Simulation summary

[Ni(OH)₂(H₂O)₄]⁰(aq), octahedrally coordinated, triplet spin state | ωB97M-V/SMD//B3LYP-D4 with no outer waters | lowest Ni–OH Wiberg bond index: 0.23 | maximum nickel–hydroxide bond order (Wiberg): 0.26 | lowest Ni–OH2 Wiberg bond index: 0.12 | maximum nickel–water bond order (Wiberg): 0.14